| crystal | functional | remark | result |
|---|---|---|---|
| SiFI₃ on the Si-terminated ZrSi₂(021) surface (axes c < a < b) | rev-vdW-DF2 | some starts fell apart, so it may be short-lived | zero-point energy change on adsorption 0 eV; net Bader charge on the adsorbate -0.21 e; work function change on adsorption (one adsorbate per 0.92 nm²) 0.09 eV; highest harmonic wavenumber of the adsorbate 832 cm-1 |
| H2O adsorbed on Rh(100) | rev-vdW-DF2 | - | zero-point energy change on adsorption 0.07 eV; net Bader charge on the adsorbate 0.06 e; work function change on adsorption (one adsorbate per 1.16 nm²) -0.40 eV; highest harmonic wavenumber of the adsorbate 3635 cm-1 |
| CH₃Br* on Si-terminated Mo₅Si₃(110) | rev-vdW-DF2 | - | zero-point energy change on adsorption 0.01 eV; net Bader charge on the adsorbate 0.00 e; work function change on adsorption (one adsorbate per 1.01 nm²) -0.89 eV; highest harmonic wavenumber of the adsorbate 3114 cm-1 |
| CO2 adsorbed on Al-terminated D023-ZrAl3(110) | rev-vdW-DF2 | - | zero-point energy change on adsorption -0.01 eV; net Bader charge on the adsorbate -1.74 e; work function change on adsorption (one adsorbate per 1.47 nm²) 0.32 eV; highest harmonic wavenumber of the adsorbate 1251 cm-1 |
| cyclo[CH(CH₂CH₃)CH₂CH₂CH₂CH₂] adsorbate on the Al-terminated (100) surface of NiAl | rev-vdW-DF2 | - | zero-point energy change on adsorption -0.04 eV; net Bader charge on the adsorbate -0.15 e; work function change on adsorption (one adsorbate per 1.0 nm²) -0.44 eV; highest harmonic wavenumber of the adsorbate 3005 cm-1 |
| H2O adsorbed on Al/Cu-terminated η2-CuAl(001) (axes b < c < a) | rev-vdW-DF2 | - | zero-point energy change on adsorption 0.08 eV; net Bader charge on the adsorbate -0.13 e; work function change on adsorption (one adsorbate per 1.23 nm²) -0.29 eV; highest harmonic wavenumber of the adsorbate 3536 cm-1 |